DFT results

Formula	Space group	Case	Theory	Remark	γ_surf [J m⁻²]
BaMg9Ag2	I41/amd	(110) surface	DFT (r2SCAN)	-	0.82
ScPS4	P-1	(010) surface	r2SCAN+rVV10	-	0.18
(021) CaInI3 surface	Cmcm	-	r2SCAN+rVV10	-	0.23
(10-12) ordered EuIn1.5Al0.5 surface	P3m1	-	DFT (r2SCAN)	-	0.84
(111) GdNiSi2 surface	Cmcm	-	DFT (r2SCAN)	-	1.56
(211) ordered W0.25Mo0.75 surface	Fm-3m	-	DFT (r2SCAN)	-	3.27
(20-1) Er3Rh7P4 surface	C2/m	-	DFT (r2SCAN)	-	1.58
(001) Zn8Ge4Si4P15N surface	P1	-	DFT (r2SCAN)	perhaps lowered by a distortion	1.01